| Formula | Space group | Method | Result |
|---|---|---|---|
| monoclinic Ga<sub>2</sub>Ca<sub>3</sub>N<sub>4</sub> | C2/m, monoclinic | r2SCAN shifted to the HSE06 gap | refractive index at 589 nm (at 16° from c) 2.32; refractive index at 589 nm (along b) 2.47; refractive index at 589 nm (at 57° from a) 2.61 |
| monoclinic MgFeO<sub>5</sub>P | Cc, monoclinic | r2SCAN+U shifted to the HSE06 gap | refractive index at 589 nm (perpendicular to the bc plane) 1.77; refractive index at 589 nm (along b) 1.81; refractive index at 589 nm (along c) 2.02 |